First-principles data

| Formula | Case | Theory | Remark | Result |
|---|---|---|---|---|
| a-SiO$_{2}$ surface, OH coverage 4.1 nm⁻² | etch step (*O)3Si(OH) + FNO(g) → (*O)3SiF + OH(NO)(g) (FNO replacing OH), at a site where one Si atom starts bonded to O at 1.59, O at 1.61, O at 1.64, O at 1.65 Å, 1.45 nm² cell | transition-state theory on r2SCAN+rVV10 | this method missed its lab check on barriers; a lower path may exist; one patch of a glass that a learned potential made; one site of one small amorphous model; the saddle may be that of another motion; the surface is metastable, as it has a lower form | log10 r (r in s⁻¹ per free site) from the gas phase at 1 Torr, 25 °C -2.3; log10 r (r in s⁻¹ per free site) from the gas phase at 1 Torr, 250 °C -1.1; log10 r (r in s⁻¹ per free site) from the gas phase at 1 Torr, 600 °C -0.4; log10 of the rate coefficient in s⁻¹ for crossing the activation barrier from the adsorbed state, 25 °C 0.1; log10 of the rate coefficient in s⁻¹ for crossing the activation barrier from the adsorbed state, 250 °C 4.9; log10 of the rate coefficient in s⁻¹ for crossing the activation barrier from the adsorbed state, 600 °C 7.5 |
| Si(100)-(2×1):H with one H per dimer atom | etch step (*Si)2(*SiH)CH + HCl(g) → (*Si)2CH2 + *SiHCl (HCl breaking the C-Si dimer bond; C in place of the reacting Si atom), 1.18 nm² cell | transition-state theory on HSE06-D3(BJ)//r2SCAN+rVV10 with a CCSD(T) cluster correction | r2SCAN+rVV10 missed its lab check on barriers | log₁₀ of the barrier-crossing rate (s⁻¹ per free site) from the gas phase at 25 °C and 1 Torr -26.0; log₁₀ of the barrier-crossing rate (s⁻¹ per free site) from the gas phase at 250 °C and 1 Torr -13.5; log₁₀ of the barrier-crossing rate (s⁻¹ per free site) from the gas phase at 600 °C and 1 Torr -6.7; log₁₀[k(25 °C)/s⁻¹] for reaction from the adsorbed complex -20.8; log₁₀[k(250 °C)/s⁻¹] for reaction from the adsorbed complex -6.7; log₁₀[k(600 °C)/s⁻¹] for reaction from the adsorbed complex 0.8 |
| otherwise H-passivated Si(001)-2×1 surface with rebonded SB steps | reaction SiH2Cl2(g) → SiH2Cl* + Cl* (dissociative adsorption; SiH2Cl goes to the Ge atom and Cl to the Si atom) at two neighbouring rebonded atoms at a step's foot (bare Si and bare Ge), 4.73 nm² cell | transition-state theory on r2SCAN+rVV10 | this method missed its lab check on barriers; a barrierless path may exist | log10 r (r in s⁻¹ per free site), from the gas phase at 1 Torr and 400 °C 3.5; log10 r (r in s⁻¹ per free site), from the gas phase at 1 Torr and 600 °C 3.1; log10 r (r in s⁻¹ per free site), from the gas phase at 1 Torr and 800 °C 2.9; log10 r (r in s⁻¹ per free site), from the gas phase at 1 Torr and 1000 °C 2.7; lg(k/s⁻¹), adsorbed state → TS, at 400 °C 11.5; lg(k/s⁻¹), adsorbed state → TS, at 600 °C 11.6 |
| 2×1 reconstruction of the clean Si(001) surface | reaction SiH3CH3(g) → SiH2CH3* + H* (dissociative adsorption; SiH2CH3 goes to the Si atom and H to the Ga atom) at the two atoms of one dimer (bare Si and bare Ga), 2.36 nm² cell | transition-state theory on r2SCAN+rVV10 | this method missed its lab check on barriers; a lower path may exist | log10 r (r in s⁻¹ per free site), from the gas phase at 1 Torr and 400 °C 1.0; log10 r (r in s⁻¹ per free site), from the gas phase at 1 Torr and 600 °C 1.4; log10 r (r in s⁻¹ per free site), from the gas phase at 1 Torr and 800 °C 1.6; log10 r (r in s⁻¹ per free site), from the gas phase at 1 Torr and 1000 °C 1.9; lg(k/s⁻¹), adsorbed state → TS, at 400 °C 7.7; lg(k/s⁻¹), adsorbed state → TS, at 600 °C 8.8 |
| Cl-passivated Ge(111) | reaction SiCl2(g) + Cl* → SiCl3* (insertion in a surface bond) at a surface Ge atom, 1.25 nm² cell | transition-state theory on RPBE//r2SCAN+rVV10 | not checked against measurements | log10 r (r in s⁻¹ per free site), from the gas phase at 1 Torr and 300 °C -10.4; log10 r (r in s⁻¹ per free site), from the gas phase at 1 Torr and 400 °C -8.7; log10 r (r in s⁻¹ per free site), from the gas phase at 1 Torr and 500 °C -7.4 |
| otherwise H-covered (000$\bar{1}$) surface of 4H-SiC | reaction C2H4(g) → C2H4* (addition to dangling bonds; one C atom bonds to the bare site) at a bare C atom, a neighbouring C bears H, 0.98 nm² cell | transition-state theory on r2SCAN+rVV10 | this method missed its lab check on barriers | log10 r (r in s⁻¹ per free site), from the gas phase at 1 Torr and 1100 °C 3.0; log10 r (r in s⁻¹ per free site), from the gas phase at 1 Torr and 1350 °C 3.0; log10 r (r in s⁻¹ per free site), from the gas phase at 1 Torr and 1600 °C 3.1 |
| β-Si$_{3}$N$_{4}$(0001) surface with 6.0 NH$_{2}$/nm² and 6.0 NH/nm² | reaction N-Hf(NH2)2(NMe2)* + NH3 → N-Hf(NH2)3* + HNMe2 (co-reactant's ligand exchange; following N-H* + Hf(NMe2)4 → N-Hf(NMe2)3* + HNMe2 and then N-Hf(NMe2)3* + NH3 → N-Hf(NH2)(NMe2)2* + HNMe2 and then N-Hf(NH2)(NMe2)2* + NH3 → N-Hf(NH2)2(NMe2)* + HNMe2; the grafted Hf is bonded to one N, one NH and one NH2 of the surface), 1.50 nm² cell | transition-state theory on RPBE//r2SCAN+rVV10 | r2SCAN+rVV10 missed its lab check on barriers; the products lie above the transition state | log10 r (r in s⁻¹ per free site), from the gas phase at 1 Torr and 100 °C -1.5; log10 r (r in s⁻¹ per free site), from the gas phase at 1 Torr and 200 °C -0.7; log10 r (r in s⁻¹ per free site), from the gas phase at 1 Torr and 300 °C -0.2; log10 r (r in s⁻¹ per free site), from the gas phase at 1 Torr and 400 °C 0.1; lg(k/s⁻¹), adsorbed state → TS, at 100 °C 4.8; lg(k/s⁻¹), adsorbed state → TS, at 200 °C 6.5 |